Calculated properties

| crystal | space group | case | method | remark | result | experimental value |
|---|---|---|---|---|---|---|
| gas-phase dissociative ionization e⁻ + MoO2Cl(NEt2) → MoOCl(NEt2) + O⁺ + 2 e⁻ | - | - | r2SCAN-D4//ωB97X-D3(BJ) | not checked against measurements; a ground state's spin is unsure | thermochemical onset at 0 K 20.51 eV | - |
| α-cristobalite SiO2(101) with 4.9 single silanols per nm² | - | C atom (in C2H6InO3; bonded to 3 H and In) of the adsorbed product of the step O-InMe2* + O3 → O-InMe(CH2-OOOH)* (earlier: InMe3 binds at O-H and loses Me as CH4), coverage 0.61 per nm² | HSE06 ΔSCF on r2SCAN+rVV10 geometries | its lab check passed, but had no case like this; the product may have lower forms | C 1s BE (vs. E$_{vac}$ of the adsorbate-free surface, one-point calibration to experiment) 289.48 eV | - |
| the reaction RhCl(CO)2* + SiCl3* → Rh(CO)2* + SiCl4* on Si-terminated MnP-type RhSi(011) (axes b < a < c) | - | - | r2SCAN+rVV10//rev-vdW-DF2 | this method puts whole depositions too far uphill | energy change of the surface reaction, each species adsorbed on its own 0.77 eV | - |
| amorphous 2:2:1 indium-gallium-zinc oxide | - | Ga atom (bonded to 5 O; 3.21 Å from the defect) at interstitial H (charge +1; as a hydroxyl; nearest metals Ga at 2.5 Å, In at 2.7 Å, Ga at 2.8 Å, Zn at 2.8 Å and In at 2.9 Å) | LAK on r2SCAN geometries | such values missed their lab check; a learned potential made the glass; the sign means little, as η is near 1 | quadrupole interaction constant C_Q of the ⁷¹Ga nucleus 8.0 MHz | - |
| Si DB with Si_2O backbonding near the interface of HfO$_{2}$/SiO$_{2}$/Si(001) | - | 0.6 Å into the Si from interface 1, the upper (001) face of Si against SiO2, total charge 0, reaction: Si-H + H2O → Si-OH + H2 | r2SCAN + transition-state theory with a kT/h prefactor | one path at one site in one model; not checked against measurements | lg(k$_{f}$/s⁻¹), ZPE-corrected, at 125 °C -28.4; lg(k$_{f}$/s⁻¹), ZPE-corrected, at 400 °C -11.3 | - |
| HfO2 | Pca21 | Ti on Hf's site | HSE | this method missed its lab check on levels | zero-phonon line for hole capture in charge state -1 3.71 eV; Franck–Condon shift for hole capture at charge -1 1.02 eV; average phonon energy ⟨ħω⟩ for hole trapping at a defect of charge -1 71 meV; lower limit of the Huang-Rhys parameter for hole capture at q = -1 14.3; classical hole capture barrier (q = -1) 1.78 eV; peak photon energy emitted if hole capture by the -1 charge state is radiative 2.70 eV | - |
| monoclinic InGaZnO$_{4}$ (indium gallium zinc oxide) | P2/m | N–N defect pair (N$_{O}$–N$_{O}$), Ga and Zn ordered in rows, charge +3, spin 1/2, on the O site with 2 Ga and 2 Zn at a mean 1.99 Å and the O site with 1 Ga and 3 In at a mean 2.15 Å, about Cs symmetry, nucleus: Zn with 3 O at 1.92 to 1.94 Å, 3.22 Å from the atom with the most spin, mean of 2 alike | r2SCAN on HSE06 geometries | the isotropic part lacks core polarization | isotropic part of the zinc-67 hyperfine coupling 6.15 MHz; axial hyperfine parameter b(⁶⁷Zn) (where A∥ = a + 2b) 1.31 MHz | - |
| tetragonal ZrAl$_{3}$ (zirconium trialuminide) | I4/mmm | (103) facet, outer planes as cut: Zr/Al/Al/Al at depths of 0.0/0.4/0.8/1.2 Å, axes: 4.0 × 4.0 × 17.3 Å | RPBE//rev-vdW-DF2 | not checked against measurements | electron work function 3.5 eV | ZrAl3 (phase not stated): work function = 3.31 eV (1400 K, approximate) |
| Si (elemental silicon) | - | Sn–S defect pair (Sn$_{Si}$–S$_{Si}$), charge 0 | r²SCAN | such values missed their lab check; one k-point can split like atoms by about 0.3 eV; the frozen core may make Si's shifts 10 to 20% too large | mean initial-state Si 2p binding energy shift of 2 atoms at 3.0 Å from the defect centre, relative to the pristine crystal 0.56 eV; Si 2p XPS binding energy shift from the pristine host (initial-state approximation, one atom 3.1 Å away from the defect center) 0.53 eV; mean initial-state Si 2p binding energy shift of 3 atoms at 3.2 Å from the defect centre, relative to the pristine crystal 0.11 eV; mean initial-state Si 2p binding energy shift of 2 atoms at 4.0 Å from the defect centre, relative to the pristine crystal 0.10 eV; mean initial-state Si 2p binding energy shift of 3 atoms at 4.8 Å from the defect centre, relative to the pristine crystal 0.07 eV; mean initial-state Si 2p binding energy shift of 3 atoms at 4.9 Å from the defect centre, relative to the pristine crystal 0.10 eV | - |
| the gas-phase dissociation Pt(CO)2(NCMe)⁻ (in loosely held pieces) → Pt(CO)2⁻ + MeCN | - | NCMe: acetonitrile | ωB97M-V//ωB97X-D3(BJ) | not checked against measurements | energy of dissociation at 0 K 0.47 eV | - |
| gas-phase reaction GaMe2(NHtBu) → GaMe2(NH2) + Me2C=CH2 | - | - | transition-state theory on ωB97M(2)//PBE0-D3(BJ) | not checked against measurements | log10 of the HPL rate constant k∞ in s⁻¹ at 200 °C -19.5; log10 of the HPL rate constant k∞ in s⁻¹ at 300 °C -13.7; log10 of the HPL rate constant k∞ in s⁻¹ at 400 °C -9.7 | - |
| reaction Mo((CH3)3CN)2(N(CH3)2)(NH)* + H* → Mo((CH3)3CN)2(NH)* + HN(CH3)2* on Mo/N-terminated β-Mo2N(001) | - | - | optB88-vdW//rev-vdW-DF2 | this method puts whole depositions too far uphill; the program warned about an electronic state | energy change of the surface reaction, each species adsorbed on its own 0.36 eV | - |